Relaxed structures from a DFT study of an O vacancy holding one H in amorphous In-Hf oxide (In:Hf = 5:1)

They can include metastable forms and reference structures, such as a clean host or a free molecule. Learned potentials proposed many of the starting structures, and made any amorphous part.

A periodic cell (HHf10In50O94, charge -1), relaxed in r2SCAN:
155
Lattice="12.5342 0 0 0 12.5342 0 0 0 12.5342" pbc="T T T"
In 2.222 11.345 0.008
In 8.068 7.696 0.237
O 11.752 4.922 0.265
In 11.434 9.236 0.306
O 3.361 9.39 0.345
O 12.359 11.186 0.258
O 9.143 0.138 0.367
O 10.396 7.324 0.396
Hf 5.226 10.011 0.407
In 8.261 10.87 0.473
In 1.558 4.992 0.598
In 5.399 0.688 0.779
O 0.728 8.351 0.859
O 8.174 5.745 1.004
O 1.319 0.479 1.114
O 4.015 11.69 1.158
O 4.157 2.314 1.305
O 5.856 8.162 1.31
O 10.296 3.001 1.494
O 8.549 9.204 1.671
In 8.777 1.562 1.885
In 4.195 6.95 1.87
O 6.952 0.469 2.05
O 1.006 3.278 1.994
O 3.302 4.986 1.964
In 11.187 5.982 2.009
In 5.235 3.894 2.157
O 0.805 6.114 2.347
Hf 12.454 11.788 2.27
O 10.899 0.452 2.357
O 11.479 9.941 2.405
In 2.437 1.612 2.486
O 7.391 3.397 2.643
In 11.854 2.265 2.664
O 5.624 10.445 2.698
O 1.567 10.479 2.698
Hf 0.858 8.532 2.777
Hf 8.053 5.322 2.939
O 5.806 5.816 2.879
O 2.884 8.118 3.022
In 3.58 10.916 3.198
In 6.691 8.712 3.281
O 10.001 4.926 3.374
O 11.501 7.606 3.364
In 9.844 9.085 3.477
In 1.897 4.739 3.557
O 0.75 0.542 3.686
O 8.291 7.357 3.656
O 3.636 0.4 3.818
In 6.876 12.011 3.887
O 8.48 1.075 3.964
O 8.138 10.285 4.093
O 2.588 2.896 4.191
O 5.192 3.476 4.4
O 11.535 2.239 4.76
In 7.223 2.802 4.838
O 5.362 7.872 4.826
H 0.08 9.441 4.883
O 6.003 1.051 5.022
O 7.446 5.141 4.989
In 5.323 5.595 5.072
O 3.158 5.758 5.087
Hf 4.037 1.883 5.229
O 0.394 4.835 5.203
In 12.413 6.968 5.228
In 2.856 7.969 5.214
O 3.525 10.157 5.191
O 11.129 11.773 5.195
In 10.775 4.097 5.405
In 9.806 0.928 5.481
Hf 0.129 0.514 5.627
O 9.931 8.871 5.566
O 10.437 6.102 5.809
In 8.478 6.872 5.798
O 9.055 2.941 5.905
O 6.445 11.024 5.914
O 1.993 1.115 6.184
In 8.487 10.245 6.318
In 2.037 4.564 6.547
In 5.521 9.239 6.502
In 11.716 9.901 6.468
In 2.901 11.582 6.544
O 0.797 11.406 6.79
O 4.29 0.594 6.95
O 3.635 3.231 6.858
O 7.464 8.347 6.922
O 8.508 12.45 6.865
In 6.384 0.351 7.091
O 12.042 7.641 7.132
O 11.339 1.051 7.222
O 6.731 2.583 7.166
O 5.353 5.508 7.195
O 3.71 8.403 7.234
O 10.703 4.071 7.663
O 8.444 5.842 7.841
O 10.066 10.418 7.812
In 8.552 3.562 7.972
In 10.602 6.173 7.978
In 2.485 1.798 8.11
O 1.112 3.428 8.119
O 2.066 5.948 8.127
In 5.318 3.667 8.301
In 4.039 6.603 8.368
O 5.748 10.158 8.465
In 9.84 12.479 8.537
O 12.384 9.618 8.626
In 11.724 2.537 8.693
In 0.802 7.755 8.747
O 2.981 11.439 8.668
In 7.621 7.463 9.049
O 6.288 0.154 9.221
O 9.536 1.976 9.209
In 3.879 9.578 9.311
In 0.848 11.367 9.262
O 0.909 1.002 9.384
O 4.035 2.232 9.431
O 12.192 6.038 9.353
O 8.283 9.443 9.469
O 9.93 7.464 9.587
O 5.439 7.641 9.556
O 7.146 3.57 9.696
O 2.643 7.946 9.732
Hf 10.411 9.482 9.726
In 1.342 4.744 9.851
O 4.305 4.916 9.875
O 11.297 11.64 9.88
In 4.372 0.189 10.066
Hf 6.878 10.723 10.12
O 8.502 12.071 10.225
In 7.651 1.517 10.489
O 12.243 3.443 10.531
O 11.894 8.4 10.889
O 1.738 10.247 10.855
O 4.775 10.651 10.873
O 9.861 4.941 10.995
O 7.341 6.568 11.057
In 5.2 6.336 11.236
Hf 11.316 6.395 11.204
O 2.862 0.543 11.433
In 4.319 3.217 11.403
O 5.684 1.609 11.465
In 1.125 1.713 11.46
O 0.997 6.205 11.472
O 2.232 3.581 11.582
In 7.765 4.569 11.622
O 9.895 10.108 11.695
In 2.039 8.175 11.751
O 7.003 9.344 11.832
In 10.787 12.219 11.795
O 11.672 1.528 12.027
O 8.627 2.688 12.026
Hf 10.66 3.312 12.038
O 6.463 11.644 12.281
O 5.683 4.51 12.435
O 3.552 6.714 12.399

A periodic cell (HHf10In50O94, charge -1), relaxed in HSE06:
155
Lattice="12.5342 0 0 0 12.5342 0 0 0 12.5342" pbc="T T T"
O 11.754 4.89 0.28
In 8.003 7.694 0.276
In 11.449 9.216 0.307
O 12.381 11.151 0.282
O 9.19 0.098 0.356
O 10.438 7.306 0.421
O 3.341 9.439 0.355
Hf 5.223 10.031 0.421
In 8.293 10.843 0.41
In 1.512 4.933 0.609
In 5.439 0.698 0.779
O 0.752 8.338 0.843
O 8.153 5.754 1.01
O 4.046 11.712 1.147
O 1.373 0.372 1.195
O 4.189 2.303 1.325
O 5.868 8.196 1.358
O 10.298 2.942 1.503
O 8.587 9.209 1.636
In 8.851 1.462 1.915
O 3.282 4.985 1.922
In 4.209 6.938 1.851
O 1.003 3.238 1.986
In 11.19 5.984 2.021
O 6.982 0.481 2.052
In 5.228 3.891 2.166
O 0.791 6.078 2.344
Hf 12.492 11.748 2.3
O 10.925 0.414 2.357
O 11.492 9.903 2.408
In 2.452 1.61 2.471
In 11.87 2.225 2.677
O 7.367 3.422 2.674
O 5.604 10.467 2.732
Hf 0.872 8.486 2.76
O 1.567 10.426 2.795
Hf 8.036 5.333 2.948
O 5.774 5.812 2.875
O 2.883 8.048 3.013
In 3.571 10.945 3.205
In 6.67 8.736 3.319
O 9.99 4.937 3.356
O 11.524 7.594 3.389
In 9.841 9.075 3.468
In 1.915 4.751 3.559
O 0.726 0.545 3.711
O 8.279 7.38 3.65
O 3.627 0.411 3.817
In 6.879 12.013 3.882
O 8.492 1.06 3.978
O 8.122 10.284 4.077
O 2.602 2.905 4.154
O 5.193 3.486 4.413
O 11.514 2.26 4.761
In 7.216 2.8 4.815
O 5.367 7.885 4.843
O 6.008 1.05 5.006
O 7.433 5.185 4.99
H 0.048 9.437 4.977
In 5.315 5.605 5.072
O 3.155 5.763 5.086
Hf 4.031 1.893 5.218
O 0.405 4.858 5.208
In 2.851 7.987 5.21
O 3.508 10.175 5.193
O 11.11 11.8 5.23
In 12.429 6.992 5.259
In 10.76 4.12 5.386
In 9.793 0.953 5.513
Hf 0.113 0.524 5.646
O 9.912 8.89 5.555
O 10.433 6.113 5.809
In 8.484 6.892 5.795
O 9.033 2.968 5.886
O 6.452 11.015 5.934
O 1.992 1.125 6.17
In 8.482 10.254 6.309
In 5.528 9.232 6.527
In 11.694 9.924 6.491
In 2.89 11.599 6.535
In 2.032 4.601 6.56
O 3.61 3.243 6.844
O 0.792 11.439 6.823
O 4.287 0.599 6.919
O 7.473 8.355 6.921
O 8.501 12.457 6.873
In 6.376 0.358 7.077
O 11.32 1.073 7.227
O 6.716 2.587 7.16
O 5.315 5.497 7.182
O 12.038 7.607 7.17
O 3.712 8.4 7.222
O 10.68 4.083 7.645
O 8.446 5.85 7.844
O 10.049 10.427 7.818
In 8.532 3.572 7.954
In 10.6 6.171 7.983
In 2.476 1.821 8.079
O 1.104 3.447 8.12
O 2.071 5.954 8.155
In 5.304 3.669 8.279
In 4.038 6.617 8.357
O 5.718 10.129 8.486
O 12.368 9.623 8.626
In 9.821 12.481 8.552
In 11.701 2.566 8.66
O 2.982 11.453 8.652
In 0.771 7.76 8.794
In 7.635 7.466 9.054
O 6.256 0.145 9.199
O 9.512 1.981 9.171
In 0.842 11.374 9.237
O 0.912 1.001 9.326
In 3.844 9.61 9.318
O 4.021 2.229 9.408
O 12.184 6.024 9.378
O 5.47 7.593 9.525
O 8.274 9.443 9.485
O 9.928 7.465 9.58
O 7.142 3.57 9.683
O 2.633 7.972 9.731
Hf 10.408 9.477 9.725
In 1.332 4.752 9.851
O 4.318 4.9 9.857
O 11.292 11.664 9.883
In 4.356 0.203 10.061
Hf 6.855 10.725 10.115
O 8.462 12.083 10.21
In 7.638 1.53 10.456
O 12.236 3.413 10.51
O 1.746 10.272 10.829
O 11.897 8.383 10.881
O 4.764 10.672 10.878
O 9.876 4.932 11.029
O 7.359 6.565 11.07
In 5.231 6.306 11.194
Hf 11.32 6.383 11.233
In 1.121 1.75 11.341
O 2.825 0.567 11.41
O 5.666 1.594 11.449
In 4.328 3.222 11.372
O 1.021 6.185 11.494
O 2.24 3.583 11.555
In 7.781 4.565 11.621
O 9.931 10.104 11.682
In 2.08 8.173 11.763
O 6.981 9.338 11.832
In 10.858 12.207 11.823
O 8.641 2.682 11.98
O 11.733 1.52 12.051
Hf 10.662 3.283 12.053
O 6.48 11.634 12.295
O 5.692 4.493 12.406
O 3.648 6.793 12.37
In 2.245 11.364 12.513

A periodic cell (HHf10In50O94, charge +1), relaxed in r2SCAN:
155
Lattice="12.5342 0 0 0 12.5342 0 0 0 12.5342" pbc="T T T"
In 2.235 11.329 0.06
O 9.055 0.296 0.185
O 11.736 5.005 0.199
In 8.144 7.748 0.228
In 11.371 9.333 0.313
O 3.328 9.351 0.313
O 12.3 11.268 0.274
O 10.402 7.37 0.41
Hf 5.197 9.993 0.372
In 1.643 5.068 0.503
In 8.206 11.005 0.57
O 0.708 8.399 0.7
In 5.432 0.672 0.834
O 1.34 0.548 1.066
O 8.237 5.805 1.051
O 4.066 11.647 1.199
O 4.186 2.316 1.33
O 5.769 8.195 1.369
O 10.334 3.106 1.492
O 8.515 9.268 1.739
In 8.841 1.584 1.874
In 4.147 6.976 1.887
O 7.099 0.259 1.985
O 1.009 3.384 1.972
O 3.319 5.013 1.997
In 11.164 5.937 1.977
In 5.263 3.93 2.116
O 0.812 6.201 2.204
O 10.854 0.481 2.281
Hf 12.459 11.861 2.253
In 2.407 1.774 2.477
O 11.564 9.95 2.452
O 7.422 3.397 2.635
Hf 0.854 8.518 2.571
O 1.613 10.5 2.578
In 11.843 2.332 2.678
O 5.831 5.841 2.886
O 5.666 10.464 2.853
Hf 8.057 5.344 2.965
O 2.74 8.02 3.153
O 11.576 7.607 3.309
In 6.713 8.685 3.303
In 3.588 11.026 3.263
O 0.695 0.795 3.541
In 1.814 4.878 3.516
O 10.031 5.045 3.522
In 9.883 9.089 3.473
O 3.56 0.542 3.776
O 8.322 7.361 3.812
In 6.939 11.981 3.93
O 8.503 1.067 3.96
O 8.293 10.247 4.242
O 2.452 3.085 4.368
O 5.144 3.469 4.354
O 11.548 2.288 4.794
In 7.201 2.76 4.811
O 5.379 7.838 4.849
O 5.965 1.036 4.979
O 7.374 5.05 4.984
In 5.23 5.545 5.038
H 1.499 11.605 4.98
O 3.056 5.881 5.09
O 11.269 11.764 5.099
Hf 3.998 1.917 5.249
O 0.246 5.106 5.195
O 3.659 10.152 5.225
In 11.839 7.108 5.318
In 3.034 8.051 5.262
In 9.852 0.943 5.477
In 10.769 4.131 5.514
O 10.523 8.864 5.508
Hf 0.232 0.567 5.552
O 9.031 2.952 5.889
O 6.5 11.03 5.92
In 8.249 6.639 5.988
O 0.939 8.198 6.067
O 1.954 1.259 6.252
O 10.3 6.133 6.275
In 1.978 4.467 6.41
In 8.511 10.243 6.356
In 5.568 9.264 6.485
In 11.779 10.17 6.536
In 2.765 11.59 6.497
O 8.508 12.496 6.838
O 4.237 0.564 6.889
O 3.664 3.268 6.9
O 7.55 8.356 6.914
In 6.336 0.321 7.095
O 6.681 2.517 7.138
O 5.387 5.51 7.149
O 11.322 0.997 7.183
O 3.791 8.359 7.24
O 0.693 11.523 7.18
O 10.63 3.896 7.729
O 10.013 10.433 7.786
In 8.498 3.297 7.992
O 8.198 5.736 8.013
O 2.092 5.887 8.004
O 1.067 3.424 8.054
In 2.498 1.84 8.17
In 5.341 3.663 8.304
In 0.951 7.7 8.266
In 4.059 6.537 8.357
In 10.265 5.79 8.472
O 12.19 9.275 8.455
O 5.816 10.107 8.451
In 9.818 12.462 8.52
O 3.012 11.39 8.646
In 11.772 2.403 8.726
In 7.523 7.492 9.13
O 6.269 0.113 9.236
O 12.189 6.223 9.155
In 3.93 9.533 9.236
O 9.566 1.894 9.303
In 0.856 11.357 9.302
O 0.927 1.033 9.47
O 4.081 2.197 9.451
O 8.273 9.419 9.483
O 5.378 7.632 9.602
O 2.582 7.971 9.592
O 7.14 3.47 9.707
In 1.256 4.782 9.745
O 9.855 7.455 9.711
Hf 10.375 9.464 9.727
O 11.308 11.534 9.845
O 4.34 4.91 9.866
In 4.359 0.125 10.053
Hf 6.88 10.712 10.142
O 8.505 12.027 10.186
O 12.215 3.533 10.464
In 7.689 1.447 10.632
O 9.921 5.008 10.803
O 11.823 8.51 10.927
O 1.67 10.278 10.883
O 4.764 10.564 10.856
O 7.291 6.58 11.115
Hf 11.369 6.529 11.183
In 5.144 6.324 11.285
In 4.335 3.182 11.393
O 0.974 6.233 11.35
O 2.921 0.503 11.465
O 5.74 1.623 11.546
In 1.176 1.691 11.554
O 2.239 3.587 11.553
In 7.757 4.598 11.561
In 2.003 8.214 11.59
O 9.816 10.174 11.747
In 10.753 12.259 11.733
O 11.657 1.579 11.944
O 7.007 9.333 11.884
O 8.676 2.811 12.019
Hf 10.693 3.383 11.971
O 6.427 11.64 12.219
O 5.675 4.52 12.441
O 3.441 6.685 12.41

A periodic cell (HHf10In50O94, charge +1), relaxed in HSE06:
155
Lattice="12.5342 0 0 0 12.5342 0 0 0 12.5342" pbc="T T T"
In 2.251 11.33 0.028
O 11.73 4.977 0.221
In 8.173 7.72 0.218
O 9.13 0.172 0.294
In 11.416 9.317 0.286
O 3.307 9.394 0.271
O 12.317 11.257 0.266
O 10.421 7.359 0.413
Hf 5.192 9.998 0.363
In 1.605 5.027 0.521
In 8.246 10.902 0.495
O 0.734 8.385 0.698
In 5.428 0.676 0.823
O 1.365 0.527 1.066
O 8.22 5.805 1.053
O 4.074 11.643 1.197
O 4.187 2.316 1.338
O 5.723 8.247 1.423
O 10.319 3.042 1.493
O 8.521 9.231 1.733
In 8.87 1.513 1.898
In 4.144 6.965 1.887
O 7.038 0.415 2.029
O 0.999 3.36 1.976
O 3.301 5.012 1.97
In 11.181 5.952 1.984
In 5.259 3.922 2.125
O 0.809 6.171 2.214
Hf 12.49 11.85 2.241
O 10.899 0.47 2.322
O 11.568 9.942 2.425
In 2.412 1.764 2.479
Hf 0.869 8.517 2.571
O 1.621 10.485 2.624
In 11.846 2.318 2.691
O 7.406 3.442 2.672
O 5.8 5.84 2.881
O 5.68 10.51 2.908
Hf 8.045 5.368 2.974
O 2.739 7.992 3.161
O 11.603 7.614 3.314
In 6.71 8.716 3.311
In 3.6 11.04 3.276
In 1.831 4.867 3.52
O 10.033 5.062 3.5
In 9.892 9.105 3.466
O 0.704 0.785 3.552
O 3.56 0.541 3.783
O 8.314 7.389 3.816
In 6.939 12.014 3.915
O 8.524 1.056 3.978
O 8.306 10.269 4.232
O 2.466 3.068 4.332
O 5.146 3.484 4.368
O 11.541 2.301 4.798
In 7.203 2.774 4.787
O 5.382 7.855 4.853
O 5.979 1.061 4.982
O 7.37 5.095 4.993
In 5.233 5.555 5.041
H 1.473 11.598 5.012
O 3.061 5.875 5.092
Hf 3.997 1.928 5.244
O 0.253 5.103 5.206
O 3.637 10.158 5.233
O 11.248 11.789 5.152
In 11.863 7.125 5.317
In 3.049 8.053 5.267
In 9.848 0.966 5.508
In 10.764 4.149 5.498
O 10.566 8.881 5.477
Hf 0.225 0.572 5.554
O 9.021 2.979 5.873
O 6.501 11.044 5.922
In 8.261 6.679 5.975
O 0.985 8.129 6.09
O 1.94 1.249 6.276
O 10.31 6.155 6.253
In 8.495 10.28 6.339
In 1.973 4.515 6.435
In 5.579 9.274 6.483
In 2.759 11.604 6.501
In 11.741 10.196 6.56
O 4.239 0.569 6.865
O 3.63 3.278 6.891
O 7.563 8.387 6.89
O 8.502 12.522 6.853
In 6.332 0.343 7.072
O 6.674 2.536 7.143
O 5.354 5.5 7.147
O 11.324 1.016 7.201
O 3.82 8.357 7.24
O 0.694 11.483 7.218
O 10.6 3.924 7.72
O 9.976 10.454 7.783
In 8.487 3.315 7.971
O 8.209 5.782 7.999
O 1.048 3.45 8.059
O 2.104 5.887 8.053
In 2.475 1.876 8.164
In 5.323 3.668 8.287
In 0.948 7.689 8.277
In 10.272 5.827 8.434
In 4.067 6.548 8.363
O 12.079 9.154 8.389
O 5.822 10.091 8.456
In 9.804 12.462 8.536
O 3.035 11.408 8.645
In 11.745 2.436 8.716
In 7.523 7.489 9.146
O 6.268 0.107 9.21
O 12.181 6.203 9.168
In 3.935 9.55 9.225
O 9.537 1.898 9.256
In 0.879 11.429 9.32
O 4.065 2.201 9.429
O 0.922 1.067 9.466
O 8.275 9.409 9.49
O 5.391 7.61 9.603
O 2.576 8.008 9.583
O 7.137 3.48 9.693
O 9.844 7.423 9.739
Hf 10.387 9.427 9.705
In 1.234 4.773 9.763
O 11.309 11.518 9.832
O 4.357 4.9 9.863
In 4.362 0.142 10.033
Hf 6.88 10.712 10.133
O 8.491 12.055 10.223
O 12.183 3.535 10.462
In 7.645 1.474 10.564
O 4.789 10.576 10.842
O 9.9 4.99 10.861
O 11.836 8.473 10.914
O 1.643 10.291 10.858
O 7.294 6.558 11.123
Hf 11.362 6.496 11.19
In 5.162 6.299 11.277
O 2.896 0.484 11.423
In 4.332 3.184 11.374
O 0.987 6.205 11.369
O 5.695 1.585 11.507
In 1.176 1.684 11.552
O 2.233 3.568 11.553
In 7.764 4.574 11.571
In 2.017 8.207 11.585
O 9.852 10.13 11.722
In 10.769 12.232 11.728
O 11.663 1.556 11.918
O 7.018 9.308 11.886
O 8.663 2.757 11.987
Hf 10.678 3.354 11.987
O 6.447 11.614 12.27
O 5.681 4.488 12.425
O 3.497 6.729 12.398

A periodic cell (HHf10In50O94, charge +1), relaxed in r2SCAN:
155
Lattice="12.5342 0 0 0 12.5342 0 0 0 12.5342" pbc="T T T"
In 2.243 11.252 0.149
O 12.283 11.259 0.237
O 9.046 0.266 0.255
O 11.737 4.982 0.269
In 8.092 7.724 0.265
O 3.454 9.235 0.29
In 11.411 9.295 0.308
O 10.412 7.358 0.437
Hf 5.251 9.963 0.395
In 1.618 5.019 0.539
In 8.207 10.972 0.585
O 0.73 8.401 0.709
In 5.455 0.664 0.844
O 8.218 5.758 1.03
O 1.327 0.554 1.071
O 4.089 11.639 1.164
O 5.908 8.108 1.308
O 4.188 2.261 1.373
O 10.295 3.057 1.495
O 8.555 9.238 1.737
In 4.227 6.907 1.774
In 8.817 1.564 1.909
O 7.084 0.231 2.015
O 0.995 3.352 2.013
O 3.31 4.956 1.985
In 11.204 5.98 2.049
In 5.254 3.889 2.118
O 0.857 6.211 2.248
Hf 12.455 11.809 2.212
O 10.875 0.456 2.296
O 1.681 10.516 2.43
In 2.409 1.722 2.499
O 11.604 9.905 2.467
O 7.403 3.354 2.627
Hf 0.924 8.443 2.646
In 11.831 2.302 2.652
O 5.697 10.401 2.732
Hf 8.068 5.295 2.944
O 5.822 5.796 2.882
O 2.929 8.02 2.968
In 3.636 10.988 3.182
In 6.768 8.663 3.275
In 1.834 4.831 3.548
O 10.02 4.967 3.479
O 11.597 7.549 3.463
In 9.931 9.018 3.491
O 0.72 0.654 3.57
O 3.531 0.461 3.829
O 8.346 7.31 3.786
In 6.951 11.944 3.943
O 8.481 1.064 3.981
O 8.273 10.194 4.198
O 2.451 2.985 4.357
O 5.133 3.427 4.363
O 11.548 2.301 4.771
In 7.192 2.744 4.822
O 1.163 8.786 4.804
O 5.465 7.839 4.853
O 5.963 0.998 4.986
O 7.362 5.024 4.966
In 5.232 5.504 5.028
O 3.069 5.888 5.08
In 3.242 8.07 5.068
H 1.157 9.727 5.142
O 3.759 10.212 5.142
O 11.105 11.863 5.142
O 0.304 5.069 5.196
Hf 4.006 1.878 5.258
Hf 0.175 0.594 5.497
In 9.812 1 5.521
In 10.799 4.186 5.458
In 12.029 7.258 5.596
O 10.438 8.966 5.57
O 9.044 2.984 5.885
In 8.255 6.624 5.947
O 6.543 11.002 5.937
O 0.951 11.171 5.934
O 10.294 6.158 6.181
O 1.948 1.043 6.294
In 8.556 10.202 6.317
In 1.96 4.474 6.458
In 5.613 9.237 6.544
In 2.941 11.544 6.515
In 11.672 10.322 6.562
O 3.617 3.211 6.885
O 7.572 8.324 6.941
O 8.514 12.498 6.865
O 4.287 0.567 6.954
In 6.374 0.317 7.106
O 6.684 2.532 7.127
O 5.345 5.495 7.136
O 3.752 8.368 7.144
O 11.416 0.912 7.237
O 10.669 3.916 7.695
O 9.98 10.441 7.854
In 8.492 3.382 7.981
O 8.229 5.685 7.981
O 1.062 3.358 8.073
O 2.103 5.808 8.08
In 2.47 1.766 8.182
In 0.821 7.671 8.189
In 5.307 3.654 8.283
In 10.331 5.851 8.35
In 4.019 6.575 8.323
O 12.439 9.635 8.432
O 5.717 10.162 8.455
O 2.806 11.324 8.592
In 9.792 12.482 8.557
In 11.755 2.41 8.734
In 7.564 7.467 9.108
O 6.283 0.145 9.25
O 12.176 6.183 9.248
O 9.551 1.929 9.26
In 3.845 9.556 9.273
O 0.884 0.954 9.469
O 4.041 2.195 9.459
O 5.385 7.638 9.544
O 2.515 7.963 9.544
O 8.226 9.437 9.499
In 0.84 11.293 9.5
O 9.828 7.486 9.581
O 7.116 3.476 9.709
In 1.261 4.749 9.779
O 4.361 4.899 9.847
Hf 10.303 9.505 9.786
O 11.27 11.56 9.892
In 4.422 0.195 10.182
Hf 6.849 10.732 10.153
O 8.502 12.048 10.224
O 12.208 3.508 10.492
In 7.663 1.48 10.592
O 4.753 10.608 10.849
O 9.911 5.023 10.875
O 11.768 8.493 10.87
O 1.731 10.192 10.986
O 7.308 6.584 11.094
In 5.178 6.326 11.22
Hf 11.362 6.489 11.216
O 2.831 0.396 11.434
In 4.33 3.243 11.37
O 0.961 6.193 11.404
O 5.68 1.616 11.536
In 1.158 1.653 11.568
O 2.229 3.55 11.568
In 7.766 4.596 11.581
In 2.031 8.13 11.613
O 9.813 10.152 11.766
In 10.715 12.275 11.768
O 7.015 9.348 11.869
O 11.644 1.575 11.979
O 8.663 2.78 11.999
Hf 10.68 3.378 12.005
O 6.446 11.653 12.205
O 3.469 6.591 12.342
O 5.683 4.516 12.443

A periodic cell (HHf10In50O94, charge +1), relaxed in HSE06:
155
Lattice="12.5342 0 0 0 12.5342 0 0 0 12.5342" pbc="T T T"
In 2.269 11.246 0.135
O 12.281 11.249 0.237
O 9.102 0.178 0.343
O 11.745 4.957 0.294
In 8.069 7.704 0.284
O 3.446 9.278 0.286
In 11.438 9.281 0.296
Hf 5.257 9.973 0.409
O 10.436 7.344 0.456
In 8.244 10.899 0.518
In 1.573 4.973 0.56
O 0.746 8.379 0.708
In 5.457 0.674 0.836
O 8.193 5.758 1.037
O 1.351 0.532 1.068
O 4.098 11.65 1.167
O 5.902 8.133 1.346
O 4.191 2.263 1.381
O 10.282 3.008 1.497
O 8.563 9.218 1.728
In 4.232 6.897 1.764
In 8.837 1.513 1.938
O 0.985 3.33 2.023
O 3.29 4.958 1.952
O 7.038 0.349 2.053
In 5.247 3.883 2.123
In 11.216 5.997 2.06
Hf 12.481 11.801 2.203
O 10.913 0.452 2.326
O 0.849 6.187 2.266
O 1.692 10.504 2.446
In 2.412 1.715 2.495
O 11.61 9.898 2.455
Hf 0.938 8.443 2.647
In 11.829 2.294 2.664
O 7.394 3.382 2.659
O 5.707 10.431 2.75
O 5.792 5.785 2.88
Hf 8.061 5.306 2.957
O 2.933 7.991 2.964
In 3.642 11.01 3.185
In 6.772 8.69 3.288
O 10.025 4.98 3.462
O 11.61 7.56 3.475
In 9.939 9.029 3.487
O 0.729 0.642 3.58
In 1.852 4.827 3.555
O 3.535 0.467 3.827
O 8.342 7.329 3.788
In 6.953 11.963 3.93
O 8.495 1.052 4.002
O 8.28 10.207 4.188
O 2.474 2.978 4.32
O 5.139 3.431 4.375
O 11.538 2.308 4.773
In 7.191 2.746 4.807
O 1.187 8.767 4.809
O 5.475 7.858 4.852
O 5.972 1.006 4.992
O 7.356 5.057 4.971
In 5.23 5.502 5.028
O 3.074 5.889 5.08
In 3.267 8.078 5.056
H 1.164 9.701 5.144
O 3.737 10.223 5.134
O 0.319 5.06 5.211
O 11.081 11.882 5.187
Hf 4.003 1.883 5.253
In 10.798 4.193 5.448
Hf 0.16 0.591 5.497
In 9.801 1.018 5.556
In 12.037 7.271 5.599
O 10.45 8.986 5.56
O 9.032 3.005 5.873
In 8.265 6.644 5.939
O 6.551 11 5.936
O 0.928 11.168 5.943
O 10.3 6.167 6.159
O 1.93 1.039 6.304
In 8.558 10.22 6.301
In 1.957 4.509 6.486
In 2.919 11.549 6.505
In 5.629 9.238 6.551
In 11.661 10.329 6.576
O 4.278 0.555 6.933
O 3.584 3.21 6.878
O 7.588 8.338 6.928
O 8.502 12.51 6.881
In 6.364 0.325 7.087
O 6.674 2.542 7.131
O 5.308 5.475 7.126
O 3.777 8.36 7.127
O 11.405 0.94 7.248
O 10.655 3.938 7.682
O 9.964 10.456 7.847
In 8.477 3.41 7.961
O 8.244 5.701 7.966
O 1.055 3.373 8.09
O 2.108 5.815 8.116
In 2.445 1.776 8.175
In 0.811 7.675 8.21
In 5.287 3.649 8.267
In 10.349 5.876 8.315
In 4.024 6.583 8.312
O 12.405 9.632 8.451
O 5.716 10.144 8.463
O 2.774 11.284 8.565
In 9.774 12.485 8.57
In 11.735 2.434 8.722
In 7.583 7.474 9.111
O 6.269 0.137 9.228
O 9.523 1.94 9.213
O 12.17 6.182 9.266
In 3.847 9.57 9.264
O 4.023 2.188 9.442
O 0.886 0.948 9.464
O 9.819 7.489 9.532
O 5.416 7.6 9.516
O 2.522 7.989 9.543
O 8.228 9.449 9.51
In 0.833 11.288 9.504
O 7.112 3.49 9.697
In 1.241 4.744 9.793
O 4.367 4.882 9.838
Hf 10.318 9.492 9.771
O 11.257 11.57 9.891
In 4.429 0.212 10.184
Hf 6.845 10.739 10.151
O 8.48 12.085 10.25
In 7.637 1.514 10.536
O 12.17 3.519 10.479
O 4.762 10.621 10.842
O 9.901 5.029 10.937
O 11.753 8.46 10.872
O 1.702 10.191 10.994
O 7.319 6.574 11.098
In 5.202 6.302 11.187
Hf 11.371 6.462 11.241
O 2.824 0.375 11.41
In 4.323 3.246 11.352
O 0.983 6.17 11.425
O 5.657 1.603 11.515
In 1.166 1.628 11.555
O 2.218 3.526 11.568
In 7.77 4.586 11.593
In 2.059 8.127 11.621
O 9.84 10.129 11.746
In 10.729 12.27 11.775
O 7.014 9.335 11.872
O 11.66 1.567 11.96
O 8.662 2.754 11.964
Hf 10.672 3.36 12.018
O 6.46 11.636 12.243
O 3.54 6.647 12.319
O 5.685 4.494 12.423
